r2SCAN meta-GGA predicts that ScRuNiSi2 (space group I-4m2) has an a-axis lattice constant of 3.859 Å and a unit-cell parameter c of 9.810 Å.

rev-vdW-DF2 gives AgSbGa2S5 (space group P3m1) an a-axis lattice constant of 3.818 Å, a unit-cell parameter c of 15.71 Å, a mass per unit volume of 4.433 g/cc, a mean NN distance of 2.407 Å and an average layer-to-layer distance of 15.71 Å.

r2SCAN meta-GGA predicts that ScZrP2 (space group P4/mmm) has an a-axis lattice constant of 3.749 Å and a unit-cell parameter c of 5.292 Å.

r2SCAN meta-GGA predicts that Cu substituting for Co in Ac2CoSnO6 (space group C2/m) (1 in 4) (remark: not the ground state) has an a-axis lattice constant of 10.04 Å, a length of lattice vector b of 5.694 Å, a unit-cell parameter c of 5.780 Å, an average distance from the dopant site to its 6 nearest neighbors of 2.105 Å and a volume change per atom of 0.155 %.

r2SCAN+D3(BJ) gives ordered W0.5Mo0.5Se1.5Te0.5 (space group P-3m1) an a-axis lattice constant of 3.357 Å and a unit-cell parameter c of 26.65 Å.

r2SCAN meta-GGA predicts that La5CoSn (space group P4/mmm) has an a-axis lattice constant of 4.997 Å and a unit-cell parameter c of 8.285 Å.

r2SCAN meta-GGA predicts that As substituting for Se (site 1 of 2) in CdSe (space group Pmmn) (1 in 12) has an a-axis lattice constant of 4.361 Å, a length of lattice vector b of 13.48 Å, a unit-cell parameter c of 6.395 Å, an average distance from the dopant site to its 4 nearest neighbors of 2.582 Å and a volume change per atom of -0.208 %.

r2SCAN meta-GGA predicts that a Se_Te center (site 4 of 5) in ordered Cd0.2Hg0.6Zn0.2Te (space group R3m) (substituted fraction x = 1/20) has an a-axis lattice constant of 4.566 Å, a unit-cell parameter c of 56.05 Å, an average distance from the dopant site to its 4 nearest neighbors of 2.632 Å and a volume change per atom of -0.930 %.